TlAgI2 (I4/mcm) was studied in HSE06, where its computed direct band gap equals 2.02 eV.
RbGaO2 (I-42d) was studied in HSE06, where its computed direct band gap equals 4.89 eV.